Simulation summary

With MACE-MPA-0 (machine-learned potential), we obtain for Cs2Rb2K4Pd3PtTe8 (P1) a formation enthalpy of -0.82 eV/atom.